Simulation summary

HfZrSe4 (P2/m) was studied in LDA, where its mean atomic volume equals 23.2 A^3/atom.

Within EAM (force field), orthorhombic CoNiCuPd (Pmm2, No. 25) is found to have a mean atomic volume of 12.4 A^3/atom.

Within MACE-MPA-0 (machine-learned potential), Li4Ag2InBi (R3m) is found to have a mean atomic volume of 19.1 A^3/atom.

Within AM05, orthorhombic TlAsCl4 (Cmmm, No. 65) is found to have a mean atomic volume of 31.2 A^3/atom.